Calculated properties

Calculations on the reaction Se-Se + H2O → Se-OH + H-Se of one molecule with one Se-Se bond in amorphous As₂Se₃ network (at one typical 2.31 Å bond, attacked Se bonded to 1 Se and 1 As, leaving Se bonded to 1 Se and 1 As at 103° to the bond) with r²SCAN+rVV10 (remark: not checked against measurements; a learned potential made the glass) yield a relative energy ΔE of the reactant complex (free gas + empty glass = 0) of -0.53 eV.
Calculations on the reaction La-O + H2 → La-H + H-O of one molecule with one La-O bond in amorphous La₂Si₂O₇ network (one site selected for a low-lying transition state and product, d(La–O) = 2.36 Å, ∠La–O–La = 109° and 110° involving this bond, attacked La with 7 O neighbors, leaving O with 3 La) with PBE0-D3(BJ) on r²SCAN+rVV10 geometries (remark: not checked against measurements; a learned potential made the glass; the search is unsure in glasses with a metal) yield a relative energy ΔE of the reactant complex (free gas + empty glass = 0) of -0.02 eV.
With r²SCAN on r²SCAN+rVV10 geometries, we obtain for the reaction Hf-N + H2 → Hf-H + H-N of one molecule with one Hf-N bond in amorphous Hf₂Si₂O₅N₂ network (at a representative 2.22 Å Hf–N bond, with the attacked Hf coordinated by 3 O and 4 N, and the leaving N by 4 Hf at 94°, 112° and 113° to that bond) (remark: not checked against measurements; a learned potential made the glass; the search is unsure in glasses with a metal; includes a lasting rearrangement of the glass) a relative energy ΔE of the reactant complex (free gas + empty glass = 0) of -0.17 eV.
Calculations on the reaction Ge-Ge + HF → Ge-F + H-Ge of one molecule with one Ge-Ge bond in amorphous GeSe network (at one 2.5 Å bond picked for a low product, with the attacked Ge bonded to 3 Se and 1 Ge, and the leaving Ge to 4 Ge at angles of 82°, 107° and 112° to the bond) with rev-vdW-DF2 on r²SCAN+rVV10 geometries (remark: not checked against measurements; a learned potential made the glass) yield a relative energy ΔE of the reactant complex (free gas + empty glass = 0) of 0.15 eV.
Calculations on the reaction Si-Si + NH3 → Si-NH2 + H-Si of one molecule with one Si-Si bond in silicon-rich hydrogenated amorphous silicon nitride (SiN:H) with 13% H (modelled as Si52N56H16) (at one 2.34 Å bond picked as typical, with the attacked Si bonded to 3 N and 1 Si, and the leaving Si to 2 N and 2 Si at angles of 98°, 118° and 121° to the bond) with r²SCAN+rVV10 (remark: not checked against measurements; the glass is a bond-switching model; other bonds change too) yield a relative energy ΔE of the reactant complex (free gas + empty glass = 0) of 1.03 eV.
With r²SCAN on r²SCAN+rVV10 geometries, we obtain for the reaction Si-O + NH3 → Si-NH2 + H-O of one molecule with one Si-O bond in amorphous HfSiO₄ network (one site chosen for a low-lying TS, d(Si–O) = 1.6 Å, ∠Si–O–Si = 130°, 4 O on the attacked Si, 2 Si on the leaving O) (remark: not checked against measurements; a learned potential made the glass; other bonds change too; the search is unsure in glasses with a metal) a relative energy ΔE of the reactant complex (free gas + empty glass = 0) of -1.00 eV.
Calculations on the reaction Si-O + H2 → Si-H + H-O of one molecule with one Si-O bond in amorphous SiO2 of ordinary density, built by bond switching (at one 1.62 Å bond picked for a low transition state, with the attacked Si bonded to 4 O, and the leaving O to 2 Si at an angle of 122° to the bond) with PBE0-D3(BJ) on r²SCAN+rVV10 geometries (remark: not checked against measurements; the glass is a bond-switching model) yield a relative energy ΔE of the reactant complex (free gas + empty glass = 0) of -0.13 eV.
Calculations on the reaction Si-O + NH3 → Si-NH2 + H-O of one molecule with one Si-O bond in amorphous ZrSiO₄ network (for cleavage of an individual 1.64 Å Si–O bond chosen for a low-lying transition state, target Si bearing 4 O, departing O shared by 1 Si and 2 Zr at 100° and 137° to that bond) with r²SCAN+rVV10 (remark: not checked against measurements; a learned potential made the glass; other bonds change too; the search is unsure in glasses with a metal) yield a relative energy ΔE of the reactant complex (free gas + empty glass = 0) of -1.03 eV.
With r²SCAN+rVV10, we obtain for the reaction Si-O + H2S → Si-SH + H-O of one molecule with one Si-O bond in porous organosilicate glass (SiCOH) with two methyl groups to three Si (modelled as Si27C18O45H54) (at one 1.63 Å bond picked for a low product, with the attacked Si bonded to 3 O and 1 C, and the leaving O to 2 Si at an angle of 151° to the bond) (remark: not checked against measurements; the glass is a bond-switching model) a relative energy ΔE of the reactant complex (free gas + empty glass = 0) of -0.40 eV.
Calculations on the reaction Nb-O + CH3OH → Nb-OCH3 + H-O of one molecule with one Nb-O bond in amorphous Nb2O5 (at one 3.39 Å bond picked for a low transition state, with the attacked Nb bonded to 5 O, and the leaving O to 2 Nb at angles of 113° and 134° to the bond) with rev-vdW-DF2 on r²SCAN+rVV10 geometries (remark: not checked against measurements; a learned potential made the glass; other bonds change too; the search is unsure in glasses with a metal; counted from a lower form of the glass) yield a relative energy ΔE of the reactant complex (free gas + empty glass = 0) of -0.57 eV.
Calculations on the reaction Si-C + HBr → Si-Br + H-C of one molecule with one Si-C bond in H-free a-SiO_xC_y with 9 at.% C (cell composition Si₄₂C₁₀O₆₄) (r(Si–C) = 1.88 Å, one bond selected for low E_TS, attacked Si CN = 2 (O) + 2 (C), leaving C CN = 4 (Si), θ(Si–C–Si) = 87°/109°/139° to this bond) with r²SCAN+rVV10 (remark: not checked against measurements; the glass is a bond-switching model) yield a relative energy ΔE of the reactant complex (free gas + empty glass = 0) of -0.44 eV.
With r²SCAN on r²SCAN+rVV10 geometries, we obtain for the reaction Si-C + HBr → Si-Br + H-C of one molecule with one Si-C bond in amorphous Si₄₀O₄₀N₁₈C₁₀H₁₄ cell representing SiOCN with 11 at.% H (one typical site, d(Si–C) = 1.88 Å, ∠Si–C–X = 106°, 106° and 129° to this bond, attacked Si coordination 2 O + 1 N + 1 C, leaving C coordination 2 H + 2 Si) (remark: not checked against measurements; the glass is a bond-switching model) a relative energy ΔE of the reactant complex (free gas + empty glass = 0) of -0.23 eV.